diamond-cubic Ge, Sb at an interstitial site (Sbᵢ), in the lowest form on its migration path | r2SCAN (remark: a rival form or path lies close; this method missed its lab check) | lowest diagonal component of the elastic dipole tensor in its principal axes, for charge state +1 and a Fermi level at the valence band edge (positive if it swells the crystal) 13.8 eV | middle of the three eigenvalues of the elastic dipole P, charge state q = +1, Fermi level pinned at the VBM, P > 0 for expansion 15.5 eV | most positive principal value of the elastic dipole tensor for charge state +1, Fermi level pinned at the VBM (positive for an expansive defect) 19.4 eV
monoclinic HfO₂, W–vacancy complex (W_{Hf}–Va_{Hf}), in its lowest form at each charge | HSE06 (remark: the supercell may bias an open shell's anisotropy; not checked against measurements) | lowest diagonal component of the elastic dipole tensor in its principal axes, for charge state -3 and a Fermi level at the valence band edge (positive if it swells the crystal) -5.3 eV | middle of the three eigenvalues of the elastic dipole P, charge state q = -3, Fermi level pinned at the VBM, P > 0 for expansion -0.7 eV | most positive principal value of the elastic dipole tensor for charge state -3, Fermi level pinned at the VBM (positive for an expansive defect) 12.0 eV